Relaxed structures from a DFT study of Ni on Si's site at the perfect 60° dislocation in Si (Fd-3m)

They can include metastable forms and reference structures, such as a clean host or a free molecule. Learned potentials proposed many of the starting structures, and made any amorphous part.

The defect in the dipole's cell (NiSi575), relaxed in r2SCAN:
576
Lattice="18.2425 -18.9558 -1.0481 21.6862 18.9558 0.6063 0 0 15.3992" pbc="T T T"
Si 17.628 -2.763 -0.056
Si 23.83 -0.379 -0.147
Si 25.96 0.482 -0.118
Si 19.81 -16.204 -0.002
Si 22.099 -15.404 0.015
Si 15.478 -3.601 0.006
Si 22.118 -3.546 -0.024
Si 24.33 -2.719 0.003
Si 15.448 -15.432 0.054
Si 15.627 -13.082 0.119
Si 22.27 -13.035 0.065
Si 17.836 -12.252 0.078
Si 24.546 -12.27 0.11
Si 17.888 -9.89 0.099
Si 24.594 -9.874 0.11
Si 20.101 -9.083 0.079
Si 13.492 -6.841 0.137
Si 20.053 -6.717 0.05
Si 26.845 -6.643 0.129
Si 15.636 -5.956 0.082
Si 22.266 -5.916 0.054
Si 11.297 -3.181 0.139
Si 13.522 -9.163 0.161
Si 26.851 -9.071 0.172
Si 29.096 -5.751 0.193
Si 29.097 -3.293 0.155
Si 11.318 -9.9 0.323
Si 31.529 -2.619 0.348
Si 10.892 -0.932 0.329
Si 32.175 -0.295 0.415
Si 9.124 -6.152 0.468
Si 38.782 -0.427 0.501
Si 34.462 0.409 0.497
Si 6.911 -6.8 0.587
Si 9.142 -3.864 0.578
Si 4.989 -2.75 0.746
Si 34.903 2.745 0.712
Si 30.453 3.863 0.651
Si 32.987 6.745 0.856
Si 5.431 -0.414 0.961
Si 7.707 0.308 1.034
Si 1.135 0.408 0.964
Si 30.761 6.119 0.961
Si 8.399 2.618 1.131
Si 28.597 9.848 1.111
Si 26.509 6.67 1.212
Si 29.032 0.813 1.332
Si 10.845 3.289 1.345
Si 10.844 5.744 1.3
Si 26.432 9.024 1.252
Si 13.089 9.061 1.321
Si 24.308 13.053 1.338
Si 17.687 5.911 1.443
Si 24.325 5.919 1.41
Si 13.098 6.634 1.367
Si 19.9 6.705 1.441
Si 19.844 9.069 1.405
Si 15.346 9.863 1.379
Si 22.057 9.869 1.376
Si 22.1 12.229 1.391
Si 15.39 12.259 1.372
Si 17.665 13.02 1.411
Si 24.459 15.407 1.41
Si 15.635 2.725 1.506
Si 17.847 3.545 1.53
Si 24.525 3.572 1.504
Si 17.827 15.389 1.455
Si 20.114 16.185 1.468
Si 22.361 2.745 1.56
Si 28.409 2.979 1.582
Si 13.978 -0.458 1.678
Si 20.539 -0.414 1.747
Si 16.118 0.387 1.673
Si 27.132 -0.367 1.808
Si 22.713 0.402 1.767
Si 16.498 -16.239 1.949
Si 18.741 -15.404 1.934
Si 18.759 -3.569 1.884
Si 14.377 -2.81 1.925
Si 20.943 -2.761 1.879
Si 18.922 -13.044 1.991
Si 14.56 -12.265 2.048
Si 21.161 -12.242 1.99
Si 21.215 -9.875 2.003
Si 16.788 -9.101 2.027
Si 23.453 -9.087 2.024
Si 16.736 -6.747 2.007
Si 23.414 -6.708 1.991
Si 18.921 -5.93 1.967
Si 25.647 -5.898 2.033
Si 12.364 -3.909 2.042
Si 25.532 -3.519 1.961
Si 27.774 -2.655 2.029
Si 14.601 -9.928 2.081
Si 27.975 -9.92 2.116
Si 30.229 -6.616 2.143
Si 12.432 -6.192 2.114
Si 32.518 -5.876 2.244
Si 10.228 -9.168 2.289
Si 32.638 -3.486 2.276
Si 34.984 -2.76 2.34
Si 31.185 0.691 2.292
Si 10.226 -6.867 2.354
Si 35.475 -0.426 2.415
Si 37.75 0.378 2.44
Si 5.866 -5.973 2.534
Si 8.124 -2.956 2.538
Si 5.937 -3.645 2.637
Si 31.535 2.994 2.588
Si 33.805 3.634 2.597
Si 34.034 5.948 2.75
Si 10.845 -0.898 2.774
Si 2.183 -0.404 2.887
Si 4.472 0.403 2.928
Si 8.565 -0.673 2.954
Si 4.948 2.74 2.986
Si 29.696 6.821 2.953
Si 29.69 9.125 3.015
Si 7.297 3.464 3.057
Si 7.42 5.856 3.092
Si 27.53 6.048 3.225
Si 9.71 6.599 3.201
Si 11.964 9.904 3.228
Si 25.336 9.877 3.178
Si 25.357 12.217 3.231
Si 12.155 2.624 3.327
Si 14.292 5.877 3.314
Si 23.207 6.721 3.324
Si 16.486 9.071 3.313
Si 23.148 9.072 3.293
Si 18.726 9.857 3.328
Si 18.775 12.226 3.333
Si 21.016 13.024 3.326
Si 14.405 3.494 3.394
Si 21.022 5.912 3.371
Si 16.528 6.69 3.353
Si 21.188 15.384 3.381
Si 23.432 16.213 3.361
Si 12.69 0.304 3.505
Si 19.015 2.749 3.476
Si 25.506 2.78 3.503
Si 21.204 3.555 3.462
Si 27.569 3.744 3.548
Si 17.224 -0.423 3.642
Si 19.388 0.4 3.642
Si 23.912 -0.402 3.717
Si 26.077 0.471 3.735
Si 19.812 -16.204 3.845
Si 22.105 -3.561 3.827
Si 17.637 -2.767 3.8
Si 15.402 -15.432 3.855
Si 22.096 -15.399 3.862
Si 22.268 -13.033 3.913
Si 17.829 -12.258 3.921
Si 17.881 -9.896 3.945
Si 20.095 -9.09 3.925
Si 20.046 -6.725 3.897
Si 15.64 -5.958 3.937
Si 22.259 -5.928 3.903
Si 15.49 -3.602 3.851
Si 11.222 -2.999 3.851
Si 24.319 -2.749 3.857
Si 15.615 -13.081 3.951
Si 24.543 -12.27 3.958
Si 24.591 -9.877 3.958
Si 13.538 -9.184 4.041
Si 26.848 -9.08 4.022
Si 13.511 -6.873 4.041
Si 26.837 -6.656 3.981
Si 29.09 -5.771 4.045
Si 29.078 -3.325 4.003
Si 11.331 -9.905 4.182
Si 31.503 -2.646 4.186
Si 32.076 -0.314 4.222
Si 9.136 -6.098 4.308
Si 34.401 0.408 4.318
Si 6.922 -6.758 4.431
Si 9.136 -3.799 4.404
Si 38.793 -0.435 4.351
Si 34.831 2.749 4.487
Si 5.014 -2.753 4.61
Si 30.757 3.783 4.704
Si 33.002 6.743 4.714
Si 1.125 0.409 4.807
Si 30.788 6.082 4.836
Si 5.529 -0.426 4.851
Si 7.875 0.287 4.971
Si 8.432 2.624 4.992
Si 28.596 9.89 4.965
Si 26.416 6.864 5.116
Si 26.391 9.17 5.118
Si 10.863 3.298 5.205
Si 10.851 5.748 5.155
Si 13.104 6.636 5.22
Si 13.092 9.062 5.173
Si 15.349 9.86 5.231
Si 22.057 9.874 5.225
Si 22.101 12.233 5.242
Si 15.394 12.253 5.224
Si 24.316 13.042 5.184
Si 17.682 5.909 5.294
Si 24.293 5.94 5.257
Si 19.896 6.704 5.292
Si 19.844 9.07 5.255
Si 17.669 13.013 5.262
Si 17.833 15.38 5.305
Si 24.475 15.402 5.264
Si 20.116 16.178 5.316
Si 15.624 2.727 5.354
Si 22.282 2.748 5.427
Si 28.718 2.974 5.404
Si 17.842 3.542 5.381
Si 24.419 3.585 5.405
Si 13.847 -0.5 5.501
Si 16.014 0.378 5.509
Si 20.548 -0.418 5.579
Si 22.709 0.406 5.584
Si 18.76 -3.573 5.739
Si 20.942 -2.765 5.731
Si 27.236 -0.33 5.718
Si 16.472 -16.232 5.765
Si 18.725 -15.407 5.767
Si 18.917 -13.046 5.837
Si 21.159 -12.245 5.84
Si 23.413 -6.709 5.842
Si 18.929 -5.932 5.819
Si 12.294 -3.735 5.806
Si 25.537 -3.514 5.813
Si 14.382 -2.809 5.763
Si 14.589 -12.275 5.904
Si 14.627 -9.949 5.942
Si 21.212 -9.876 5.853
Si 16.799 -9.097 5.879
Si 23.452 -9.089 5.875
Si 16.745 -6.742 5.858
Si 12.388 -6.06 5.931
Si 25.648 -5.896 5.886
Si 27.783 -2.646 5.88
Si 27.975 -9.919 5.968
Si 30.229 -6.617 5.996
Si 10.24 -9.141 6.13
Si 32.519 -5.875 6.091
Si 32.638 -3.485 6.12
Si 10.222 -6.839 6.194
Si 34.984 -2.758 6.181
Si 35.461 -0.421 6.237
Si 31.367 0.648 6.222
Si 37.743 0.381 6.274
Si 5.882 -5.957 6.395
Si 8.187 -2.949 6.413
Si 29.089 0.862 6.43
Si 5.983 -3.627 6.503
Si 33.99 3.626 6.497
Si 31.806 2.938 6.556
Si 34.068 5.952 6.604
Si 2.159 -0.407 6.721
Si 4.429 0.412 6.739
Si 4.942 2.744 6.829
Si 29.706 6.857 6.789
Si 8.769 -0.725 6.912
Si 7.294 3.477 6.898
Si 7.417 5.864 6.938
Si 29.7 9.156 6.856
Si 27.502 6.187 7.038
Si 9.709 6.603 7.051
Si 23.142 9.086 7.15
Si 11.965 9.904 7.08
Si 25.321 9.924 7.072
Si 25.36 12.255 7.104
Si 12.164 2.597 7.189
Si 27.558 3.909 7.163
Si 14.292 5.872 7.169
Si 21.016 5.916 7.228
Si 16.528 6.687 7.209
Si 23.198 6.733 7.184
Si 16.487 9.069 7.167
Si 18.728 9.854 7.182
Si 18.774 12.223 7.187
Si 21.015 13.02 7.179
Si 21.18 15.381 7.233
Si 23.422 16.204 7.205
Si 18.996 2.748 7.339
Si 25.558 2.794 7.314
Si 14.411 3.486 7.254
Si 21.174 3.557 7.34
Si 12.758 0.281 7.431
Si 17.224 -0.418 7.459
Si 23.823 -0.401 7.549
Si 19.4 0.401 7.476
Si 17.63 -2.76 7.645
Si 25.962 0.444 7.551
Si 19.797 -16.206 7.69
Si 15.486 -15.434 7.734
Si 22.09 -15.406 7.711
Si 15.481 -3.595 7.707
Si 22.107 -3.56 7.677
Si 24.315 -2.739 7.703
Si 15.636 -13.082 7.812
Si 22.266 -13.037 7.764
Si 17.841 -12.252 7.774
Si 24.543 -12.273 7.81
Si 17.889 -9.892 7.797
Si 24.591 -9.877 7.81
Si 20.1 -9.086 7.778
Si 13.502 -6.828 7.836
Si 20.049 -6.723 7.751
Si 26.842 -6.649 7.832
Si 15.644 -5.948 7.782
Si 22.26 -5.926 7.755
Si 11.301 -3.174 7.838
Si 13.543 -9.146 7.861
Si 26.849 -9.076 7.874
Si 29.095 -5.758 7.897
Si 29.093 -3.303 7.856
Si 11.345 -9.875 8.024
Si 31.536 -2.64 8.045
Si 10.893 -0.926 8.029
Si 32.228 -0.336 8.137
Si 9.13 -6.137 8.17
Si 38.776 -0.425 8.208
Si 34.5 0.393 8.204
Si 6.915 -6.779 8.29
Si 9.146 -3.853 8.279
Si 4.988 -2.749 8.447
Si 34.961 2.727 8.379
Si 30.805 3.857 8.514
Si 33.03 6.776 8.552
Si 5.429 -0.413 8.661
Si 7.706 0.308 8.734
Si 1.131 0.403 8.666
Si 30.816 6.139 8.667
Si 8.398 2.618 8.832
Si 28.599 9.872 8.821
Si 29.046 0.92 8.864
Si 28.668 3.175 9.014
Si 10.846 3.29 9.046
Si 10.844 5.744 9.002
Si 26.426 6.854 8.998
Si 13.09 9.062 9.025
Si 26.395 9.161 8.991
Si 17.69 5.913 9.15
Si 24.299 5.942 9.108
Si 13.099 6.635 9.07
Si 19.845 9.07 9.111
Si 15.348 9.864 9.082
Si 22.057 9.872 9.087
Si 22.099 12.231 9.097
Si 15.391 12.261 9.078
Si 17.666 13.022 9.113
Si 24.308 13.051 9.053
Si 24.458 15.406 9.116
Si 15.644 2.729 9.219
Si 24.463 3.592 9.232
Si 19.903 6.706 9.153
Si 17.826 15.392 9.159
Si 20.113 16.186 9.169
Si 22.318 2.753 9.279
Si 17.858 3.549 9.253
Si 13.98 -0.454 9.38
Si 20.549 -0.409 9.448
Si 16.121 0.39 9.376
Si 27.19 -0.28 9.5
Si 22.726 0.412 9.467
Si 18.743 -15.404 9.635
Si 18.762 -3.564 9.587
Si 14.381 -2.804 9.627
Si 20.947 -2.756 9.581
Si 16.502 -16.239 9.653
Si 18.923 -13.042 9.692
Si 14.585 -12.256 9.746
Si 21.163 -12.239 9.691
Si 21.218 -9.87 9.704
Si 16.799 -9.094 9.728
Si 23.457 -9.079 9.725
Si 16.742 -6.741 9.708
Si 23.422 -6.697 9.692
Si 18.926 -5.925 9.669
Si 25.656 -5.878 9.733
Si 12.367 -3.902 9.742
Si 25.549 -3.491 9.659
Si 27.788 -2.597 9.721
Si 14.616 -9.92 9.781
Si 27.974 -9.919 9.818
Si 30.227 -6.611 9.849
Si 12.439 -6.184 9.814
Si 31.173 0.71 9.948
Si 10.243 -9.154 9.986
Si 32.517 -5.871 9.952
Si 32.632 -3.481 9.988
Si 34.979 -2.758 10.046
Si 10.233 -6.856 10.054
Si 35.464 -0.423 10.146
Si 5.864 -5.963 10.239
Si 8.124 -2.953 10.241
Si 37.744 0.38 10.154
Si 5.937 -3.637 10.339
Si 31.809 2.933 10.34
Si 33.997 3.621 10.319
Si 34.069 5.95 10.442
Si 10.845 -0.896 10.475
Si 2.181 -0.403 10.592
Si 4.47 0.403 10.63
Si 29.726 6.837 10.644
Si 8.566 -0.671 10.655
Si 4.94 2.741 10.686
Si 29.706 9.139 10.713
Si 7.292 3.464 10.757
Si 7.417 5.856 10.793
Si 27.541 6.112 10.894
Si 9.708 6.599 10.902
Si 11.963 9.907 10.931
Si 25.331 9.899 10.947
Si 12.155 2.625 11.029
Si 27.628 3.799 10.971
Si 14.293 5.877 11.017
Si 23.217 6.72 11.047
Si 16.487 9.072 11.017
Si 23.15 9.073 11.006
Si 18.726 9.858 11.033
Si 18.774 12.228 11.037
Si 25.355 12.234 10.965
Si 21.016 13.026 11.031
Si 14.404 3.494 11.099
Si 21.032 5.913 11.086
Si 16.528 6.691 11.059
Si 21.186 15.387 11.085
Si 23.432 16.213 11.067
Si 12.691 0.305 11.206
Si 19.047 2.756 11.205
Si 25.576 2.826 11.181
Si 21.249 3.56 11.218
Si 17.233 -0.417 11.343
Si 19.399 0.405 11.345
Si 23.947 -0.371 11.414
Si 26.111 0.526 11.431
Si 22.122 -3.542 11.527
Si 17.642 -2.761 11.501
Si 19.808 -16.2 11.551
Si 15.447 -15.433 11.588
Si 22.093 -15.396 11.565
Si 22.267 -13.029 11.615
Si 17.836 -12.252 11.626
Si 17.889 -9.89 11.648
Si 20.102 -9.081 11.627
Si 20.056 -6.714 11.599
Si 15.645 -5.952 11.638
Si 22.27 -5.912 11.603
Si 15.494 -3.597 11.552
Si 11.222 -2.998 11.552
Si 24.338 -2.719 11.555
Si 15.623 -13.077 11.658
Si 24.543 -12.265 11.658
Si 24.593 -9.87 11.659
Si 13.549 -9.176 11.74
Si 26.849 -9.07 11.723
Si 13.516 -6.866 11.741
Si 26.841 -6.641 11.681
Si 29.087 -5.748 11.746
Si 29.079 -3.289 11.704
Si 11.344 -9.895 11.876
Si 31.491 -2.616 11.894
Si 31.977 -0.261 11.943
Si 9.138 -6.098 12.008
Si 34.35 0.419 12.037
Si 6.923 -6.754 12.13
Si 9.137 -3.8 12.105
Si 38.792 -0.431 12.06
Si 34.898 2.739 12.243
Si 5.013 -2.751 12.314
Si 30.897 3.786 12.324
Si 33.032 6.755 12.401
Si 1.123 0.414 12.511
Si 30.826 6.091 12.522
Si 5.53 -0.425 12.552
Si 7.876 0.287 12.672
Si 8.429 2.624 12.691
Si 28.604 9.896 12.66
Si 26.43 9.104 12.848
Si 10.858 3.297 12.904
Si 28.753 3.328 12.909
Si 10.849 5.748 12.855
Si 13.101 6.636 12.919
Si 26.502 6.774 12.883
Si 13.091 9.062 12.873
Si 15.347 9.862 12.932
Si 22.057 9.87 12.935
Si 22.101 12.232 12.947
Si 15.392 12.256 12.928
Si 24.314 13.05 12.907
Si 17.685 5.907 12.998
Si 24.343 5.932 12.965
Si 19.9 6.702 13
Si 19.844 9.068 12.959
Si 17.666 13.017 12.964
Si 17.829 15.384 13.01
Si 24.473 15.407 12.976
Si 20.113 16.182 13.019
Si 15.626 2.725 13.056
Si 17.845 3.54 13.088
Si 13.847 -0.503 13.2
Si 16.015 0.376 13.208
Si 22.437 2.774 13.169
Si 24.631 3.599 13.191
Si 20.569 -0.401 13.277
Si 22.736 0.421 13.284
Si 18.77 -3.564 13.439
Si 20.954 -2.75 13.43
Si 16.484 -16.232 13.502
Si 18.734 -15.402 13.486
Si 18.921 -13.041 13.543
Si 21.164 -12.236 13.543
Si 23.431 -6.683 13.542
Si 18.934 -5.924 13.519
Si 12.291 -3.741 13.506
Si 25.573 -3.454 13.513
Si 14.378 -2.813 13.463
Si 27.27 -0.195 13.45
Si 14.59 -12.268 13.608
Si 14.628 -9.944 13.644
Si 21.221 -9.865 13.554
Si 16.801 -9.092 13.58
Si 23.462 -9.07 13.575
Si 16.75 -6.737 13.559
Si 12.383 -6.068 13.63
Si 25.669 -5.854 13.585
Si 27.822 -2.543 13.586
Si 27.975 -9.916 13.666
Si 30.228 -6.61 13.692
Si 10.231 -9.16 13.824
Si 32.515 -5.864 13.791
Si 32.629 -3.47 13.821
Si 10.217 -6.854 13.892
Si 34.977 -2.751 13.885
Si 35.439 -0.412 13.941
Si 31.243 0.75 13.945
Si 37.732 0.385 13.978
Si 5.884 -5.963 14.095
Si 8.186 -2.953 14.113
Si 5.982 -3.632 14.203
Si 33.981 3.647 14.214
Si 28.971 1.194 14.278
Si 31.787 2.99 14.275
Si 34.067 5.966 14.308
Si 2.162 -0.4 14.421
Si 4.432 0.414 14.44
Si 4.944 2.746 14.529
Si 29.683 6.829 14.459
Si 29.69 9.133 14.542
Si 8.768 -0.728 14.612
Si 7.295 3.479 14.598
Si 7.417 5.866 14.637
Si 27.618 5.765 14.68
Si 9.708 6.605 14.75
Si 23.155 9.071 14.849
Si 11.964 9.909 14.777
Si 25.344 9.883 14.779
Si 25.371 12.226 14.808
Si 12.158 2.593 14.885
Si 14.402 3.483 14.948
Ni 28.091 3.572 14.93
Si 14.289 5.869 14.867
Si 21.035 5.911 14.928
Si 16.524 6.686 14.906
Si 23.223 6.717 14.885
Si 16.484 9.067 14.865
Si 18.723 9.854 14.881
Si 18.772 12.223 14.886
Si 21.012 13.021 14.879
Si 21.18 15.382 14.932
Si 23.418 16.216 14.907
Si 19.024 2.747 15.03
Si 21.216 3.552 15.03
Si 12.755 0.277 15.128
Si 25.939 2.892 15.139
Si 17.226 -0.419 15.156
Si 19.403 0.399 15.171
